Calculated properties

[ωB97M-V/SMD//B3LYP-D4] Si–N bond-breaking reaction between H3PO4 and Si(OH)3-NH2 (silicon nitride in the cluster approximation) under aqueous conditions, 6 additional explicit water molecules, 1 M etchant, associative mechanism (remark: this method missed its lab check; ωB97M-V's Si-N barriers are far below those from measured etch rates): gas-phase electronic part of the Gibbs energy barrier at 25 °C = 54.0 kJ/mol, continuum solvation part of the Gibbs energy barrier at 25 °C = -16.8 kJ/mol, zero-point part of the Gibbs energy barrier at 25 °C = -9.6 kJ/mol, thermal enthalpy part of the Gibbs energy barrier at 25 °C = 0.4 kJ/mol, entropic (-TΔS) part of the Gibbs energy barrier at 25 °C = -1.2 kJ/mol
[ωB97M-V/C-PCM//B3LYP-D4] aqueous cleavage of the In-O bond of In(OH)2(H2O)-OZn(OH)(H2O)2 (a cluster model of an oxide of In, Ga, Zn or Sn, such as IGZO or ITO) by F⁻, 1 M etchant, 3 more waters treated explicitly, bond from the metal to the incoming group forms first (remark: this method missed its lab check; includes the metal's uptake of water; the metal may hold too few waters; forms with a further bridge, which can be much lower, were left out): Gibbs energy of the first transition state relative to the separated reactants (In-F forms, 25 °C) = 1.6 kJ/mol, Gibbs energy of the first intermediate relative to the separated reactants (with the bond whole and a new group other than water on the metal, 25 °C) = -37.3 kJ/mol, Gibbs energy of the second transition state relative to the separated reactants (2 H transfers, 25 °C) = -0.4 kJ/mol, Gibbs energy of the second intermediate relative to the separated reactants (with the bond whole and a new group other than water on the metal, 25 °C) = -7.3 kJ/mol, Gibbs energy of the third transition state relative to the separated reactants (In-O breaks, 25 °C) = -1.5 kJ/mol
[ωB97M-V/SMD//B3LYP-D4] third transition state in the aqueous cleavage of the Si-O bond of SiF-O at a bridgehead of the cage Si(OSiH2O)3SiH (a cluster model of SiO2) by HF, 3 further explicit waters, etchant at 1 mol/L, associative path; at this point: Si-O breaks: Si-O Wiberg bond order (bond to the leaving group) = 0.25, intrinsic atomic orbital charge on the central Si = 2.00 e, intrinsic atomic orbital charge on the leaving O = -0.87 e
[r²SCAN ΔSCF on r²SCAN+rVV10 geometries] bare (0001) surface of α-Al2O3, P atom (bonded to 3 Cl, and to Al of the surface) of intact adsorbed PCl3, coverage 0.73 × 10¹⁴ cm⁻² (remark: its lab check passed, but had no case like this; at best metastable, as a reacted form is lower; less sure, as electrons probably drifted into a level that the hole pulls down): core-level P 2p3/2 binding energy (from the vacuum level of the adsorbate-free surface, calibrated to one measured line) = 139.46 eV
[DD-r²SCAN] C (Fd-3m, #227), Be-O pair (Be_{C}–O_{C}), μ_tot(q = -1) = 1 μB, μ_tot(q = -2) = 0 μB (remark: other motions may carry the capture; such barriers missed their lab check, and real ones can be far lower): Marcus capture barrier (electron capture at charge -1) = 0.32 eV
[PW6B95-D3(BJ)//ωB97X-D3(BJ)] homogeneous gas-phase protolytic reaction between Ir(OH)2F4 and H2O producing Ir(OH)3F3 and HF (remark: the same calculation in ωB97M-V missed its lab check on activation energies; strong spin-orbit coupling is left out): activation enthalpy at 298 K (from separated reactants, quartet path) = 143.0 kJ/mol
[r²SCAN] amorphous mixed oxide of indium, gallium and zinc in the atomic proportions 3:1:1, O atom (bonded to 3 In and 1 Zn; 3.14 Å from the defect) at interstitial H (charge -1; as H on metal; nearest metals In at 1.9 Å, In at 2.0 Å, Zn at 2.7 Å, Ga at 2.9 Å and In at 3.4 Å) (remark: not checked against measurements; a learned potential made the glass; usually not the lowest form at this charge; without the cell's charged background, about 0.2 eV higher per unit of positive charge; with the core hole its sign may differ): initial-state O 1s binding-energy shift (relative to its element's mean in the defect-free film) = 0.32 eV, initial-state O 1s binding-energy shift (relative to the same atom without the defect) = -0.07 eV
[HSE06 on r²SCAN+rVV10 geometries] vacuum-separated Hf0.5Zr0.5O2 (100) slab containing 6 cation planes and constructed from the antipolar orthorhombic structure (space group Pbca), indices based on a 10.0 × 5.2 × 5.1 Å unit cell, layered Hf/Zr ordering, 2 adsorbed HCl per face, 27 Å² surface cell (remark: not checked against measurements; the bare film is only metastable): energy change from the bare film (per HCl taken up, negative if favorable) = -1.645 eV